DFT results

A neutral Ti vacancy (site 2 of 2) in Ti3Rh2NiGaAl2 in Amm2 (27-atom cell) was studied in r2SCAN, where its mean outward shift of the defect site's first shell of neighbours equals -0.041 Å and its largest shift of a host atom equals 0.243 Å.
Ti3GaO6 in R3 was studied in rVV10, where its net magnetic moment equals 0.28 μB/atom.